Simulation summary

compound; theory; remark; result
single Co adatom on Cu(111) with Au in a quarter of its top layer; transition-state theory on PBEsol with r2SCAN+rVV10's prefactor; "not checked against measurements; the added element's arrangement is assumed"; "rate per path of hopping in the easiest direction (25 °C) 8.3e+06 s⁻¹; rate per path of hopping in the easiest direction (100 °C) 9.9e+07 s⁻¹; rate per path of hopping in the easiest direction (250 °C) 1.7e+09 s⁻¹; rate per path of hopping in the easiest direction (400 °C) 8.2e+09 s⁻¹"
Fe/Ru(0001) (single adatom, 1 ML H in fcc hollows); transition-state theory on RPBE with r2SCAN+rVV10's prefactor; the same calculation in r2SCAN+rVV10 missed its lab check on barriers; "rate per path of hopping in the easiest direction (25 °C) 510000 s⁻¹; rate per path of hopping in the easiest direction (100 °C) 1.2e+07 s⁻¹; rate per path of hopping in the easiest direction (250 °C) 4.6e+08 s⁻¹; rate per path of hopping in the easiest direction (400 °C) 3.4e+09 s⁻¹"
single Cu adatom on Al(111) with Sn in a quarter of its top layer; transition-state theory on PBEsol with r2SCAN+rVV10's prefactor; "not checked against measurements; the adatom is metastable, as it's lower once it enters or rearranges the surface; the added element's arrangement is assumed"; "rate per path of hopping in the easiest direction (25 °C) 190 s⁻¹; rate per path of hopping in the easiest direction (100 °C) 22000 s⁻¹; rate per path of hopping in the easiest direction (250 °C) 5.1e+06 s⁻¹; rate per path of hopping in the easiest direction (400 °C) 1e+08 s⁻¹"
a single Au adatom on Rh(111) under 3% of biaxial tension; transition-state theory on r2SCAN+rVV10 with PBEsol's prefactor; "not checked against measurements; the slab's magnetism may be an artefact"; "rate per path of hopping in the easiest direction (25 °C) 5.3e+09 s⁻¹; rate per path of hopping in the easiest direction (100 °C) 1.6e+10 s⁻¹; rate per path of hopping in the easiest direction (250 °C) 5.4e+10 s⁻¹"
one adsorbed Cu atom on a (111)-oriented Pt substrate compressed by 1.5% along both in-plane directions; transition-state theory on RPBE with r2SCAN+rVV10's prefactor; not checked against measurements; "rate per path of hopping in the easiest direction (25 °C) 6.2e+09 s⁻¹; rate per path of hopping in the easiest direction (100 °C) 2.1e+10 s⁻¹; rate per path of hopping in the easiest direction (250 °C) 8.2e+10 s⁻¹"
isolated W_ad on Ta(110) (biaxial tension, ε = 3%); transition-state theory on RPBE with r2SCAN+rVV10's prefactor; not checked against measurements; "rate per path of hopping in the easiest direction (25 °C) 0.0032 s⁻¹; rate per path of hopping in the easiest direction (100 °C) 3.2 s⁻¹; rate per path of hopping in the easiest direction (250 °C) 8300 s⁻¹; rate per path of hopping in the easiest direction (400 °C) 650000 s⁻¹"